Computed values

Compound  Theory  Remark  Result  experiment
In0.25Ga0.75As0.625Sb0.375/AlSb on InAs(001)  HSE06+SOC  -  electron barrier from the first layer into the second 1.01 eV; hole barrier from the first layer into the second 0.213 eV; theoretical first layer's gap 0.192 eV; theoretical second layer's gap 1.42 eV  -
GaSb/InAs0.875Sb0.125 on Al0.75Ga0.25Sb(001)  HSE06+SOC  -  electron barrier from the first layer into the second -0.825 eV; hole barrier from the first layer into the second 0.440 eV; theoretical first layer's gap 0.503 eV; theoretical second layer's gap 0.118 eV  -
InP/Hg$_{0.5}$Cd$_{0.5}$S$_{0.8125}$Te$_{0.1875}$ heterojunction, (110) orientation, at the in-plane lattice constant of InP  HSE06+SOC  this method failed a lab check: barrier for electrons  electron barrier from the first layer into the second -0.611 eV  -
Ge/Si$_{1-x}$Sn$_{x}$ (x = 0.125) heterojunction, (110) orientation, at the in-plane lattice constant of Si$_{0.1875}$Ge$_{0.8125}$  HSE06+SOC  -  electron barrier from the first layer into the second -0.304 eV; hole barrier from the first layer into the second 0.484 eV; theoretical first layer's gap 0.662 eV; theoretical second layer's gap 0.842 eV  -
In$_{x}$Ga$_{1-x}$As (x = 0.625)/In$_{x}$Ga$_{1-x}$As (x = 0.4375) heterojunction, (001) orientation, at the in-plane lattice constant of In$_{0.375}$Al$_{0.625}$As  HSE06+SOC  -  electron barrier from the first layer into the second 0.0937 eV; hole barrier from the first layer into the second 0.0682 eV; theoretical first layer's gap 0.557 eV; theoretical second layer's gap 0.719 eV  -
PbZr$_{x}$Ti$_{1-x}$O$_{3}$ (x = 0.25)/SrZr$_{x}$Ti$_{1-x}$O$_{3}$ (x = 0.25) heterojunction, (001) orientation, at the in-plane lattice constant of PbZr$_{0.25}$Ti$_{0.75}$O$_{3}$  a dielectric-dependent hybrid+SOC  this method failed a lab check: barrier for electrons  electron barrier from the first layer into the second 0.172 eV  -
GaAs/In$_{0.4375}$Ga$_{0.5625}$As$_{0.4375}$P$_{0.5625}$ heterojunction, (001) orientation, at the in-plane lattice constant of GaAs  HSE06+SOC  -  electron barrier from the first layer into the second -0.0405 eV; hole barrier from the first layer into the second 0.176 eV; theoretical first layer's gap 1.30 eV; theoretical second layer's gap 1.44 eV  -
GaN/Al$_{x}$Ga$_{1-x}$N (x = 0.5625) heterojunction, (10$\bar{1}$0) orientation, at the in-plane lattice constant of Al$_{0.5625}$Ga$_{0.4375}$N  HSE06+SOC  -  electron barrier from the first layer into the second 0.591 eV; theoretical first layer's gap 3.39 eV; theoretical second layer's gap 4.48 eV  -
In$_{x}$Ga$_{1-x}$N (x = 0.125)/In$_{0.125}$Al$_{0.25}$Ga$_{0.625}$N heterojunction, (0001) orientation, at the in-plane lattice constant of GaN  HSE06+SOC  -  electron barrier from the first layer into the second 0.260 eV; theoretical first layer's gap 2.75 eV; theoretical second layer's gap 3.20 eV  -
GaAs0.25P0.75/In0.3125Al0.6875P on AlP0.75Sb0.25(001)  HSE06+SOC  -  electron barrier from the first layer into the second -0.161 eV; hole barrier from the first layer into the second 0.587 eV; theoretical first layer's gap 1.68 eV; theoretical second layer's gap 2.11 eV  -
InAs/In$_{x}$Ga$_{1-x}$Sb (x = 0.1875) heterojunction, (001) orientation, at the in-plane lattice constant of InAs  HSE06+SOC  -  electron barrier from the first layer into the second 0.811 eV; hole barrier from the first layer into the second -0.672 eV; theoretical first layer's gap 0.300 eV; theoretical second layer's gap 0.439 eV  -
Hg$_{0.3125}$Zn$_{0.125}$Mg$_{0.5625}$S/Zn$_{x}$Cd$_{1-x}$Se (x = 0.6875) heterojunction, (001) orientation, at the in-plane lattice constant of GaAs  HSE06+SOC  -  electron barrier from the first layer into the second 0.161 eV; hole barrier from the first layer into the second -0.809 eV; theoretical first layer's gap 2.54 eV; theoretical second layer's gap 1.89 eV  -
In0.75Al0.25As0.875Sb0.125/AlAs0.1875Sb0.8125 on GaSb(001)  HSE06+SOC  -  electron barrier from the first layer into the second 0.985 eV; hole barrier from the first layer into the second -0.0618 eV; theoretical first layer's gap 0.517 eV; theoretical second layer's gap 1.44 eV  -
InP/CdS heterojunction, (110) orientation, at the in-plane lattice constant of AlP$_{0.5}$Sb$_{0.5}$  HSE06+SOC  this method failed a lab check: barrier for electrons  electron barrier from the first layer into the second -0.284 eV  the interface of CdS with InP: conduction band offset = 0.56 eV (in size, p-InP on N-CdS, C-V intercept)
β-Al0.25In0.25Ga1.5O3/β-Al1.5In0.5O3 on β-Al0.25In0.25Ga1.5O3(−201)  a dielectric-dependent hybrid+SOC  -  electron barrier from the first layer into the second 0.912 eV; theoretical first layer's gap 4.95 eV; theoretical second layer's gap 6.08 eV  -
KNb0.75Sb0.25O3/LaGaO3 on KTaO3(001)  a dielectric-dependent hybrid+SOC  this method failed a lab check: barrier for electrons  electron barrier from the first layer into the second 2.47 eV  -
Al0.1875Ga0.8125N/GaN on Al0.1875Ga0.8125N(0001)  HSE06+SOC  -  electron barrier from the first layer into the second -0.202 eV; theoretical first layer's gap 3.60 eV; theoretical second layer's gap 3.25 eV  -
β-(Al$_{x}$In$_{1-x}$)$_{2}$O$_{3}$ (x = 0.75)/β-AlGaO$_{3}$ heterojunction, ($\bar{2}$01) orientation, at the in-plane lattice constant of β-Ga$_{2}$O$_{3}$  a dielectric-dependent hybrid+SOC  -  electron barrier from the first layer into the second -0.182 eV; theoretical first layer's gap 6.11 eV; theoretical second layer's gap 6.05 eV  -
GaSb/In$_{0.375}$Al$_{0.4375}$Ga$_{0.1875}$As$_{0.4375}$Sb$_{0.5625}$ heterojunction, (001) orientation, at the in-plane lattice constant of GaSb  HSE06+SOC  -  electron barrier from the first layer into the second -0.0761 eV; hole barrier from the first layer into the second 0.390 eV; theoretical first layer's gap 0.589 eV; theoretical second layer's gap 0.903 eV  -
Al$_{x}$Ga$_{1-x}$As (x = 0.3125)/Al$_{x}$Ga$_{1-x}$As (x = 0.1875) heterojunction, (001) orientation, at the in-plane lattice constant of GaAs  HSE06+SOC  -  electron barrier from the first layer into the second -0.112 eV; hole barrier from the first layer into the second -0.0721 eV; theoretical first layer's gap 1.72 eV; theoretical second layer's gap 1.53 eV  -
Si0.15625Ge0.84375/Si0.28125Ge0.71875 on Si(001)  HSE06+SOC  -  electron barrier from the first layer into the second -0.0548 eV; hole barrier from the first layer into the second 0.133 eV; theoretical first layer's gap 0.552 eV; theoretical second layer's gap 0.630 eV  -
In0.5625Al0.4375As0.5P0.5/AlAs0.6875P0.3125 on GaAs(001)  HSE06+SOC  -  electron barrier from the first layer into the second -0.253 eV; hole barrier from the first layer into the second 0.310 eV; theoretical first layer's gap 1.87 eV; theoretical second layer's gap 1.93 eV  -
In$_{0.1875}$Al$_{0.125}$Ga$_{0.6875}$As$_{0.75}$P$_{0.25}$/Al$_{0.8125}$Ga$_{0.1875}$As$_{0.8125}$P$_{0.1875}$ heterojunction, (001) orientation, at the in-plane lattice constant of GaAs  HSE06+SOC  -  electron barrier from the first layer into the second 0.0459 eV; hole barrier from the first layer into the second 0.403 eV; theoretical first layer's gap 1.50 eV; theoretical second layer's gap 1.95 eV  -
K0.5Ag0.5Ta0.5Nb0.5O3/SrTiO3 on K0.5Ag0.5Ta0.5Nb0.5O3(001)  a dielectric-dependent hybrid+SOC  this method failed a lab check: barrier for electrons  electron barrier from the first layer into the second 0.272 eV  -